* cubic Y<sub>2</sub>O<sub>3</sub>, Ca replacing Y next to F replacing O, charge +1, spin 1/2, on the Y site with 6 O at a mean 2.28 Å, about C1 symmetry, nucleus: O with 4 Y at 2.22 to 2.38 Å, 2.97 Å from the atom with the most spin: r²SCAN on HSE06 geometries (remark: in a test radical the isotropic part was over 25% off the all-electron value) isotropic ¹⁷O HFCC -11.6 MHz, anisotropic part b of the ¹⁷O hyperfine interaction (A∥ = a<sub>iso</sub> + 2b) -12.3 MHz